Simulation summary

According to RPBE, the •Si≡O3 defect near the SiO2/Si(001) interface (3.1 Å into the amorphous SiO2 from interface 1, total charge 0, reaction: Si-Cl + H2O → Si-OH + HCl) (remark: one path at one site in one model; the reactants have a lower arrangement; the products have a lower arrangement; not checked against measurements) has a reaction energy of -0.60 eV.